{"formula": "acetic acid adsorbed on amorphous Ta2O5 with 4.7 OH per nm²", "case": "coverage 0.79 per nm², intact", "xc": "r2SCAN+rVV10", "remark": "one small patch, and a learned potential made the glass; the surface is metastable, as it has a lower form; at best metastable, as a reacted form is lower in r2SCAN+rVV10", "shortest bond from adsorbate O to surface Ta [Å]": 2.27, "shortest O-H···O hydrogen bond length, from the adsorbate's H to the acceptor [Å]": 1.68, "largest Δr(C–O) upon adsorption [Å]": -0.048, "largest Δr(O–H) upon adsorption [Å]": 0.034, "largest Δr(C–H) upon adsorption [Å]": 0.011}